ordered InP0.5Sb0.5 in R-3m, (11-20) slab, 8.0 Å slab
functional: GGA-PBE
average nearest-neighbor distance: 2.754 Å
slab thickness between the outermost nuclei: 6.311 Å
shortest interatomic distance: 2.571 Å

alpha′-Ag3In, neutral indium monovacancy (V_{In}), supercell of 32 atoms, under silver-rich conditions
functional: r²SCAN
remark: doubtful
defect formation energy: 0.60 eV

S4 Sn3 Te4 Ti1 in C2/m
functional: GGA-PBEsol
heat of formation: -0.43 eV/atom

titanium tantalum niobium carbide (TiTa3NbC5) in R3m
functional: GGA-PBEsol
lattice parameter along the a axis: 3.126 Å
lattice parameter c: 38.23 Å

wurtzite ZnS in P63mc, (11-20) surface, 3.8 Å film
functional: HSE06@PBE
ionization energy: 7.18 eV
measured: ZnS (phase not stated): ionisation energy 7.5 eV (photothreshold)

Y-Co-Ag-Bi compound Y2CoAgBi2 in R3m
functional: GGA-PBE
remark: doubtful: the gap is so narrow that the bands may be inverted
CBM effective mass: 0.05 m₀

O1 Sb2 Te2 in C2/m
functional: SevenNet-l3i5+D3(BJ) (machine-learned potential)
heat of formation: -0.48 eV/atom

gallium antimonide (GaSb) in I-4m2, (1 0 0) slab, 10.9 Å slab
functional: GGA-PBEsol
remark: doubtful
E_surf: 0.40 J/m2